First-principles data

Compound	Space group	Functional	Formation energy [eV/atom]
Ca2Bi2Te2S3	P-3m1	r²SCAN+rVV10	-1.26